1. Al(CH3) adsorbed on Al/Ru-terminated RuAl(110), supercell area of 1.01 nm²: rev-vdW-DF2 (remark: not checked against measurements; a forced packing, past saturation) average formation energy per adsorbate at a coverage of 10.9 nm⁻², relative to bulk Al and gas-phase CH4 and H2 -0.51 eV, average formation energy per adsorbate at a coverage of 11.8 nm⁻², relative to bulk Al and gas-phase CH4 and H2 -0.21 eV
2. CH3CH(CH2)CH3 overlayer on the Al/Cu-terminated η2-CuAl(001) surface, indexed with b < c < a, supercell area of 1.23 nm²: r2SCAN+rVV10//rev-vdW-DF2 (remark: not checked against measurements) average formation energy per adsorbed species at 5.7 per square nanometre, relative to CH4 and H2 in the gas phase 2.71 eV
3. SiF* on Rh(100), supercell area of 1.16 nm²: RPBE//rev-vdW-DF2 Ē_f per adsorbate (θ = 13.8 nm⁻², zero of energy: HF(g), SiH4(g), H2(g)) -2.34 eV
4. adlayer of acac on Al/Cu-terminated θ-CuAl2(101), 1.88 nm² cell, acac: acetylacetonate: rev-vdW-DF2 (remark: not checked against measurements; the surface itself rearranges) Ē_f per adsorbate (θ = 4.3 nm⁻², zero of energy: CH4(g), H2O(g), H2(g)) 4.17 eV
5. NH2 adlayer on the Al-terminated NiAl (100) facet, supercell area of 1.0 nm²: r2SCAN+rVV10//rev-vdW-DF2 (remark: not checked against measurements; the surface itself rearranges; at best metastable in rev-vdW-DF2) average formation energy per adsorbed species at 13.1 per square nanometre, relative to NH3 and H2 in the gas phase -0.97 eV
6. adsorbed chlorine atoms on the Al-terminated D0₂₃-ZrAl3(110) surface, supercell area of 1.47 nm²: RPBE//rev-vdW-DF2 (remark: not checked against measurements) average formation energy per adsorbate with respect to Cl2 gas, 0.7 adsorbates/nm² -2.43 eV, average formation energy per adsorbate with respect to Cl2 gas, 2.7 adsorbates/nm² -2.33 eV, average formation energy per adsorbate with respect to Cl2 gas, 4.1 adsorbates/nm² -2.21 eV, average formation energy per adsorbate with respect to Cl2 gas, 5.4 adsorbates/nm² -2.09 eV, average formation energy per adsorbate with respect to Cl2 gas, 6.8 adsorbates/nm² -2.04 eV, average formation energy per adsorbate with respect to Cl2 gas, 8.2 adsorbates/nm² -1.93 eV
7. Ni-covered Ni2Al3(10-11) surface with Al termination (atomic Ni adlayer), supercell area of 1.21 nm²: RPBE//rev-vdW-DF2 (remark: not checked against measurements) average formation energy per adsorbed species at 0.8 per square nanometre, referred to solid nickel -0.20 eV, average formation energy per adsorbed species at 4.1 per square nanometre, referred to solid nickel -0.33 eV, average formation energy per adsorbed species at 6.6 per square nanometre, referred to solid nickel -0.29 eV, average formation energy per adsorbed species at 8.3 per square nanometre, referred to solid nickel -0.28 eV, average formation energy per adsorbed species at 10.8 per square nanometre, referred to solid nickel -0.28 eV, average formation energy per adsorbed species at 12.4 per square nanometre, referred to solid nickel -0.27 eV